Compound; Symmetry; Method; Result
Zn2MnSe3; Cc; r²SCAN and PBEsol+U; "11 component of the elastic stiffness tensor in Voigt notation 98.6 GPa; 12 component of the elastic stiffness tensor in Voigt notation 46.3 GPa; 13 component of the elastic stiffness tensor in Voigt notation 38.7 GPa; 22 component of the elastic stiffness tensor in Voigt notation 98.6 GPa; 23 component of the elastic stiffness tensor in Voigt notation 38.7 GPa; 33 component of the elastic stiffness tensor in Voigt notation 103 GPa"
Bi2MgTiO6; R3; r2SCAN; "11 component of the elastic stiffness tensor in Voigt notation 215 GPa; 12 component of the elastic stiffness tensor in Voigt notation 110 GPa; 13 component of the elastic stiffness tensor in Voigt notation 36.2 GPa; 33 component of the elastic stiffness tensor in Voigt notation 144 GPa; 44 component of the elastic stiffness tensor in Voigt notation 40.4 GPa; 14 component of the elastic stiffness tensor in Voigt notation 26.0 GPa"
Ba5(BO3)3Cl; C222_1; r2SCAN; "44 component of the elastic stiffness tensor in Voigt notation 21.8 GPa; 55 component of the elastic stiffness tensor in Voigt notation 24.6 GPa; 66 component of the elastic stiffness tensor in Voigt notation 18.1 GPa"
Ca3C3Se; P-6m2; r2SCAN; "11 component of the elastic stiffness tensor in Voigt notation 115 GPa; 12 component of the elastic stiffness tensor in Voigt notation 64.2 GPa; 13 component of the elastic stiffness tensor in Voigt notation 19.7 GPa; 33 component of the elastic stiffness tensor in Voigt notation 136 GPa; 44 component of the elastic stiffness tensor in Voigt notation 29.1 GPa"
BiS2; P2_1; r²SCAN+rVV10 and r²SCAN; "44 component of the elastic stiffness tensor in Voigt notation 24.0 GPa; 55 component of the elastic stiffness tensor in Voigt notation 27.8 GPa; 66 component of the elastic stiffness tensor in Voigt notation 10.5 GPa; 15 component of the elastic stiffness tensor in Voigt notation -0.1 GPa; 25 component of the elastic stiffness tensor in Voigt notation 0.0 GPa; 35 component of the elastic stiffness tensor in Voigt notation 0.1 GPa"
BaAu2GeSe2S2; C2; r²SCAN+rVV10 and r²SCAN; 46 component of the elastic stiffness tensor in Voigt notation -5.6 GPa
KBiP2Se6; P2_1; r²SCAN+rVV10 and r²SCAN; 46 component of the elastic stiffness tensor in Voigt notation 2.4 GPa
MnInAlTe4; I-4; r²SCAN+rVV10 and PBEsol+U; 16 component of the elastic stiffness tensor in Voigt notation -0.1 GPa
GaAl(PO4)2; C2; r2SCAN; 46 component of the elastic stiffness tensor in Voigt notation -0.1 GPa
CdMoTeO6; P-42_1m; r²SCAN+rVV10 and r²SCAN; "11 component of the elastic stiffness tensor in Voigt notation 123 GPa; 12 component of the elastic stiffness tensor in Voigt notation 90.1 GPa; 13 component of the elastic stiffness tensor in Voigt notation 31.4 GPa; 33 component of the elastic stiffness tensor in Voigt notation 90.2 GPa; 44 component of the elastic stiffness tensor in Voigt notation 19.0 GPa; 66 component of the elastic stiffness tensor in Voigt notation 44.6 GPa"
HfAuAl; F-43m; r2SCAN; "11 component of the elastic stiffness tensor in Voigt notation 204 GPa; 12 component of the elastic stiffness tensor in Voigt notation 101 GPa; 44 component of the elastic stiffness tensor in Voigt notation 78.5 GPa"
CuGaTeS; I2_12_12_1; r2SCAN; "11 component of the elastic stiffness tensor in Voigt notation 92.7 GPa; 12 component of the elastic stiffness tensor in Voigt notation 54.6 GPa; 13 component of the elastic stiffness tensor in Voigt notation 52.1 GPa; 22 component of the elastic stiffness tensor in Voigt notation 92.5 GPa; 23 component of the elastic stiffness tensor in Voigt notation 53.7 GPa; 33 component of the elastic stiffness tensor in Voigt notation 93.9 GPa"
As2P; Cm; r²SCAN+rVV10 and r²SCAN; "11 component of the elastic stiffness tensor in Voigt notation 43.3 GPa; 12 component of the elastic stiffness tensor in Voigt notation 9.3 GPa; 13 component of the elastic stiffness tensor in Voigt notation 6.8 GPa; 22 component of the elastic stiffness tensor in Voigt notation 145 GPa; 23 component of the elastic stiffness tensor in Voigt notation 32.7 GPa; 33 component of the elastic stiffness tensor in Voigt notation 49.4 GPa"
La6MnSn2S14; P3; r²SCAN and PBEsol+U; 15 component of the elastic stiffness tensor in Voigt notation 1.3 GPa
La2CuSbS5; Ima2; r2SCAN; "44 component of the elastic stiffness tensor in Voigt notation 35.0 GPa; 55 component of the elastic stiffness tensor in Voigt notation 42.3 GPa; 66 component of the elastic stiffness tensor in Voigt notation 46.2 GPa"
LaMg2H7; P4_12_12; r2SCAN; "11 component of the elastic stiffness tensor in Voigt notation 129 GPa; 12 component of the elastic stiffness tensor in Voigt notation 44.4 GPa; 13 component of the elastic stiffness tensor in Voigt notation 35.0 GPa; 33 component of the elastic stiffness tensor in Voigt notation 122 GPa; 44 component of the elastic stiffness tensor in Voigt notation 44.6 GPa; 66 component of the elastic stiffness tensor in Voigt notation 65.5 GPa"